First-principles data

| crystal | system | method | net charge of the adsorbed species by Bader partitioning [e] | ΔE_vac on adsorption [eV] |
|---|---|---|---|---|
| thiophene adsorbed on Si(100)-(2×1), with one OH and one H on each dimer, and every OH on the same side of the row | coverage 0.85 per nm², intact | r2SCAN+rVV10 | 0.03 | -0.22 |